Crystal & Space group & Theory & Calculated VBM–CBM gap [eV] \\
\hline
Co$_2$CdGe$_2$ & C2/m & r2SCAN & 0.00 \\
Ca$_6$Se$_3$S$_2$ & C2/m & r2SCAN & 0.45 \\